First-principles data

Sc2BiO4Br [P4/mmm] by DFT-PBEsol → elastic constant C13 61.21 GPa, elastic constant C33 166.0 GPa, elastic constant C44 4.73 GPa, ν_VRH 0.395
CdHgZn3S5 [R3m] by DFT-PBEsol → elastic constant C13 47.91 GPa, elastic constant C33 130.5 GPa, elastic constant C44 18.09 GPa, ν_VRH 0.351, polycrystalline P-wave velocity 4.392 km/s, polycrystalline transverse sound velocity 2.103 km/s
ScInGa2O6 [P-3m1] by DFT-PBEsol → elastic constant C13 139.2 GPa, elastic constant C33 276.4 GPa, elastic constant C44 98.32 GPa
HfWN2 [P-6m2] by DFT-PBEsol → elastic constant C13 169.9 GPa, elastic constant C33 657.0 GPa, elastic constant C44 204.7 GPa, ν_VRH 0.234, polycrystalline P-wave velocity 6.354 km/s, polycrystalline transverse sound velocity 3.745 km/s